| formula | case | method | quadrupole coupling eQVzz/h of ⁶⁹Ga [MHz] | net spin on the atom (in its Voronoi cell) [electrons] |
|---|---|---|---|---|
| wurtzite GaN | native nitrogen interstitial (N_{i}), charge +1, spin 1, about Cs symmetry, nucleus: Ga with 4 N at 1.90 to 1.96 Å, 1.96 Å from the atom with the most spin, mean of 3 alike | DD-PBE0 on HSE06 geometries | 46.2 | 0.034 |